LDA gives the (010) facet of Pt2Mo-type VNi2 (Immm, no. 71) (5.3 Å film) a density of states within about 0.2 eV of the Fermi level of 1.698 states/eV per atom.
WC predicts that the (001) surface of W2Mo (I4/mmm) (9.4 Å film) has a density of states within about 0.2 eV of the Fermi level of 0.975 states/eV per atom.
PBEsol gives the (110) facet of β-elemental tin (I41/amd, no. 141) (10.5 Å film) (remark: doubtful) a density of states within about 0.2 eV of the Fermi level of 0.551 states/eV per atom.
BLYP gives the (010) facet of Zr3WRu2Si3 (Amm2, no. 38) (5.9 Å film) a density of states within about 0.2 eV of the Fermi level of 0.940 states/eV per atom.
PBEsol predicts that the (11-20) facet of MnFe2Co (P3m1, no. 156) (7.3 Å film) (remark: doubtful) has a density of states within about 0.2 eV of the Fermi level of 2.116 states/eV per atom.
PBEsol predicts that a (110) thin film of SrAg2 (about 8 Å thick) has a density of states within about 0.2 eV of the Fermi level of 0.490 states/eV per atom.
PBE+D3(BJ) gives an ultrathin sheet of TiSTe (P3m1, no. 156) (1 layer) a density of states within about 0.2 eV of the Fermi level of 0.450 states/eV per atom.
PBEsol gives B2 RhAl (Pm-3m) a density of states within about 0.2 eV of the Fermi level of 0.286 states/eV per atom and a mean Fermi velocity of 5.529 10⁵ m/s.
PBE gives the (001) surface of rock-salt ZrN (Fm-3m) (11.5 Å film) a density of states within about 0.2 eV of the Fermi level of 0.339 states/eV per atom.
AM05 gives the (10-10) surface of TaTiB2 (R-3m) (5.6 Å film) a density of states within about 0.2 eV of the Fermi level of 0.519 states/eV per atom.
revPBE predicts that the (100) surface of W2MoSi6 (C2/m) (11.8 Å film) has a density of states within about 0.2 eV of the Fermi level of 0.348 states/eV per atom.
optB88-vdW predicts that MoReS4 (Cm, no. 8) has a density of states within about 0.2 eV of the Fermi level of 0.503 states/eV per atom.
PBEsol predicts that PdNiSi2 (Pmm2, no. 25) has a density of states within about 0.2 eV of the Fermi level of 0.286 states/eV per atom and a mean Fermi velocity of 6.154 10⁵ m/s.
r2SCAN predicts that the (001) facet of orthorhombic TiNiSi (Pnma, no. 62) (13.9 Å film) has a density of states within about 0.2 eV of the Fermi level of 0.608 states/eV per atom.
PBE gives the (100) surface of LaIrNiAs2 (P4/nmm) (6.5 Å film) a density of states within about 0.2 eV of the Fermi level of 0.733 states/eV per atom.
PBEsol gives the (100) facet of PtCu2 (I4/mmm, no. 139) (4.1 Å film) a density of states within about 0.2 eV of the Fermi level of 0.747 states/eV per atom.